Calculated properties

We ran r²SCAN on Zr<sub>2</sub>CoB<sub>6</sub> (Pbam, No. 55) and found that its shear modulus is 200 GPa, its Young's modulus is 467 GPa, its lateral contraction ratio ν is 0.17, its crystallographic density D<sub>x</sub> is 6.05 g/cm³, its inverse volume compressibility is 232 GPa and its A<sub>U</sub> is 0.17.